Simulation summary

HSE06 hybrid DFT predicts that BeTe [F-43m] (-2.4% uniaxial strain along [110]) has an electron effective mass m* of 0.34 m_0.
r2SCAN meta-GGA gives K2LiAlH6 [Fm-3m] an electron effective mass m* of 0.49 m_0.
MS2 gives NaBaHgBi [F-43m] (+0.5% biaxial strain in the (111) plane) (remark: doubtful) an electron effective mass m* of 0.16 m_0.
mTASK gives tetragonal TiCaO3 perovskite (-1.5% strain applied along the [001] axis) (remark: doubtful) an electron effective mass m* of 0.80 m_0.
DFT (PBEsol) gives AlLaSiO5 [C2/c, #15] (remark: doubtful) an electron effective mass m* of 0.62 m_0.
N12 predicts that SrBaPBr [R3m, #160] has an electron effective mass m* of 0.51 m_0.
HSE06+D3(BJ) gives C9H9ClN2O2 [P-1, #2] (+1.6% (001) biaxial strain) an electron effective mass m* of 2.77 m_0.
HISS predicts that HgAt2 [I-42d] has an electron effective mass m* of 0.20 m_0.